Ag4ScCa2Ge3 (space group P-4m2), lattice parameters set to Ca2ScPd4Ge3 values by DFT (r2SCAN) => bulk modulus 108 GPa
PbInTi4N2 (space group P-6m2), lattice parameters set to Ti4InGeN2 values by optB88-vdW => density of states within about 0.2 eV of the Fermi level 0.683 states/eV per atom
W2Fe6SiGe3 (space group I4mm) by DFT-PBEsol => volume 11.7 Å³/atom
Hg3GeO4 (space group P1), (100) plane strained biaxially by -0.75% by DFT (LDA) => computed band gap 1.75 eV
Ni11Ir (space group P-62m) by SevenNet-l3i5 (machine-learned potential) => volume 11.2 Å³/atom
HfZrTi2C2N2 (space group C2/m) by hybrid DFT (HSE06) => formation energy -1.38 eV/atom
TiSn3S7Se (space group R3m), +2% uniaxial strain along [0001], other dimensions held by B1WC => computed smallest direct gap 1.464 eV
Pt3Co (space group Pmmn) by SevenNet-l3i5 (machine-learned potential) => bulk modulus 246 GPa
SnInAu8Pd2 (space group P-1), (001) biaxial strain, ε_∥ = -2.25%, ε_⊥ = 0 by DFT (r2SCAN) => density of states within about 0.4 eV of the Fermi level 0.297 states/eV per atom, mean in-plane stress, positive in tension -7.668 GPa
SnSi2 (space group Imma) by DFT-PBEsol => lattice constant a 3.579 Å, lattice constant b 5.381 Å, lattice constant c 12.17 Å, density 4.957 g/cm³, mean distance to the nearest neighbour 2.564 Å, shortest distance from Sn to another atom 2.724 Å
WNb3Hf2N6 (space group Amm2) by DFT (r2SCAN) => density 11.52 g/cm³, mean distance to the nearest neighbour 2.188 Å, lattice constant a 5.600 Å, lattice constant b 2.994 Å, lattice constant c 15.53 Å, mean distance from the W site to its 6 nearest neighbours 2.160 Å
Heusler TiCo2Al (space group Fm-3m), +2% uniaxial strain along [001] by PBEsol+DMFT => largest lasting moment of a d shell in the paramagnet 0.337 μB, largest instantaneous moment of a d shell 1.582 μB, mass enhancement of the quasiparticles 1.638
VMnInH6 (space group P312) by DFT-PBEsol => volume 9.9 Å³/atom
MgCaPH (space group P6_3mc) by MS-B86bl => hole mass (harmonic mean over directions) 0.547 m_e
WAs2 (space group Cmc21), -1.5% uniaxial strain along [001], other dimensions held by DFT (r2SCAN) => density of states within about 0.2 eV of the Fermi level 0.182 states/eV per atom, energy relative to the unstrained cell 3.462 meV/atom, uniaxial stress, positive in tension -4.270 GPa
ZnFeTa4 (space group P4/mmm) by hybrid DFT (HSE06) => formation energy 0.22 eV/atom